First-principles data

Formula, Space group, Case, Method, Remark, Electron work function [eV]
Ru2PtAl3, P4/mmm, "(101) surface, 5.7 Å film", HSE06, doubtful, 3.9